Computed values

crystal, case, theory, remark, result
reduced-density amorphous InGaZnO4 (ρ = 4.75 g cm⁻³), "O atom (bonded to 2 In, 1 Ga and 1 Zn; 2.68 Å from the defect) at an O vacancy (charge 0; the missing O was bonded to 1 In, 1 Ga and 2 Zn; nearest metals Zn at 2.1 Å, Ga at 2.2 Å, In at 2.3 Å, Zn at 2.4 Å and Zn at 3.0 Å)", r²SCAN, such values missed their lab check; a learned potential made the glass, oxygen-17 quadrupolar coupling C_Q 3.58 MHz; η_Q 0.88
amorphous indium gallium oxide with an atomic In:Ga ratio of 3:1, "O atom (bonded to 3 In; 3.82 Å from the defect) at an O vacancy holding two H (charge +2; as one H on metal and a hydroxyl; the missing O was bonded to 2 In and 2 Ga; nearest metals Ga at 2.0 Å, In at 2.2 Å, Ga at 2.2 Å, In at 2.7 Å and Ga at 3.4 Å)", LAK on r2SCAN geometries, such values missed their lab check; a learned potential made the glass, oxygen-17 quadrupolar coupling C_Q 5.40 MHz
amorphous In-Ga-Zn-O (In:Ga:Zn = 1:3:6), "O atom (bonded to 1 Ga and 3 Zn; 3.89 Å from the defect) at an O vacancy holding two H (charge 0; as two H on metals; the missing O was bonded to 1 In, 1 Ga and 1 Zn; nearest metals Ga at 2.2 Å, Zn at 2.2 Å, In at 2.3 Å, Zn at 3.3 Å and Zn at 3.5 Å)", r²SCAN, such values missed their lab check; a learned potential made the glass, oxygen-17 quadrupolar coupling C_Q -2.50 MHz; η_Q 0.81
amorphous In-Ga-Zn-O (In:Ga:Zn = 2:1:2), "O atom (bonded to 1 In and 3 Zn; 2.50 Å from the defect) at an O vacancy (charge +2; the missing O was bonded to 2 In and 1 Zn; nearest metals In at 2.1 Å, In at 2.4 Å, Zn at 2.7 Å, Ga at 3.1 Å and Zn at 3.4 Å)", LAK on r2SCAN geometries, such values missed their lab check; a learned potential made the glass, oxygen-17 quadrupolar coupling C_Q 3.05 MHz